Within r²SCAN, the RbCd4As3 (11-20) surface in R-3m (6.7 Å film) (remark: doubtful: it includes the strain energy of another functional's geometry) is found to have a specific surface energy of 0.5 J m⁻².
Within GGA-PBE, the (111) surface of NiSi2 in Fm-3m (12.5 Å film) (remark: doubtful: it includes the strain energy of another functional's geometry) is found to have a specific surface energy of 1.1 J m⁻².
Experimentally, Ta (bcc, Im-3m) has a mean surface energy of 2.8 J/m². Within r²SCAN, the (110) surface of Ta in Im-3m (13.9 Å film) (remark: doubtful: it includes the strain energy of another functional's geometry) is found to have a specific surface energy of 2.5 J m⁻².
The (010) surface of TaVO5 in P21/m (3.7 Å film) was studied in r²SCAN+rVV10, where its specific surface energy equals 0.7 J m⁻².
When Al (Fm-3m) is measured, the mean surface energy is 0.98 J/m². The (111) surface of Al in Fm-3m (21.0 Å film) was studied in MEAM (force field), where its specific surface energy equals 0.6 J m⁻².
the WC-type NbN (11-20) surface (4.4 Å film) was studied in GGA-PBE, where its specific surface energy equals 2.9 J m⁻².
the In3P2Sb (100) surface in I-4m2 (8.6 Å film) was studied in DFT-LDA (remark: doubtful: it includes the strain energy of another functional's geometry), where its specific surface energy equals 0.6 J m⁻².
Within GGA-PBE, the K2PdAs2 (100) surface in Cmcm (9.9 Å film) is found to have a specific surface energy of 0.3 J m⁻².
the Sr2HfTiO6 (100) surface in I4/m (5.7 Å film) was studied in MACE-MPA-0 (machine-learned potential), where its specific surface energy equals 0.9 J m⁻².
Within CHGNet 0.3.0 (machine-learned potential), the face-centered cubic Ru (001) surface (9.4 Å film) is found to have a specific surface energy of 2.0 J m⁻².
Within PBE+D3(BJ), the alpha-PbO2-type GeO2 (100) surface (8.6 Å film) (remark: doubtful: it includes the strain energy of another functional's geometry) is found to have a specific surface energy of 2.1 J m⁻².
Within GGA-PBE, the (001) surface of MnP-type VAs in Pnma (6.3 Å film) is found to have a specific surface energy of 1.5 J m⁻².
Within SevenNet-l3i5 (machine-learned potential), the B11 TiCu (100) surface (6.2 Å film) is found to have a specific surface energy of 1.9 J m⁻².
The (010) surface of SnGeSeTe in R3m (4.2 Å film) was studied in MACE-MPA-0 (machine-learned potential), where its specific surface energy equals 0.2 J m⁻².
Measurements on SiO2 (amorphous) find a mean surface energy of 0.27 J/m² (surface enthalpy). the SiO2 (110) surface in I-4 (12.5 Å film) was studied in GGA-PBE, where its specific surface energy equals 1.6 J m⁻².
The (100) surface of CoNiSi2 in P21 (4.4 Å film) was studied in GGA-PBEsol, where its specific surface energy equals 1.6 J m⁻².
the Pb6S5Se (100) surface in C2/m (6.4 Å film) was studied in LAK (remark: doubtful: it includes the strain energy of another functional's geometry), where its specific surface energy equals 0.6 J m⁻².
Within SevenNet-l3i5 (machine-learned potential), the Ti2Co2NiSi4 (11-20) surface in P3m1 (7.5 Å film) is found to have a specific surface energy of 1.6 J m⁻².
the Mg3ZnSe4 (11-20) surface in R-3m (3.8 Å film) was studied in PET-MAD-S 1.6 (machine-learned potential), where its specific surface energy equals 0.3 J m⁻².
The (010) surface of ZrTiO4 in P2/c (11.0 Å film) was studied in MACE-MPA-0 (machine-learned potential), where its specific surface energy equals 1.5 J m⁻².
The (010) surface of Mg3Zn2O5 in Immm (6.4 Å film) was studied in r²SCAN, where its specific surface energy equals 1.0 J m⁻².
the CuPt-type InGaAs2 (11-20) surface (6.2 Å film) was studied in PET-OMat-S (machine-learned potential), where its specific surface energy equals 0.5 J m⁻².
Within r²SCAN, the (010) surface of Zn2SiO4 in Pbam (14.0 Å film) is found to have a specific surface energy of 1.1 J m⁻².
the SrCu2O3 (100) surface in Pmmn (8.0 Å film) was studied in r²SCAN, where its specific surface energy equals 1.0 J m⁻².